When Zn7MnIn16O32 (P-43m) is calculated with r²SCANh, the formation energy is -1.8 eV atom⁻¹.